Calculated properties

- ZnSiAs2(100) [I-42d]/BaSiO3(001) [P2_12_12_1] stack: r2SCAN+rVV10 with HSE06 band edges Ev(ZnSiAs2) - Ev(BaSiO3) 3.06 eV, Ec(ZnSiAs2) - Ec(BaSiO3) -1.70 eV